Simulation summary

According to PBE0-D3(BJ)//ωB97X-D3(BJ), the gas-phase dissociative electron attachment e⁻ + SiHMeCl2 → SiHMeCl⁻ + Cl (remark: not checked against measurements) has a thermodynamic threshold energy at 0 K of 3.23 eV.

At the PBE0-D3(BJ)//ωB97X-D3(BJ) level, ion-pair production in the gas phase (e + ScOCl → ScCl⁺ + O⁻ + e) (remark: not checked against measurements) shows a thermodynamic threshold energy at 0 K of 12.01 eV.